When a surface O atom (bonded to H and Zn, and to In of the adsorbate; 0.6 Å above the adsorbate-free surface's top heavy atom) beside the adsorbed product of the step O-H* + InCp → O-In* + CpH on hydroxylated w-ZnO(0001) with a bridging OH coverage of 5.6 nm⁻² (adsorbed at an areal density of 0.92/nm²) is calculated with r2SCAN ΔSCF on r2SCAN+rVV10 geometries (remark: its lab check passed, but had no case like this; the slab has an unscreened polarization field; the product may have lower forms), the final-state component of the O 1s CLS (referenced to the substrate line) is 0.89 eV.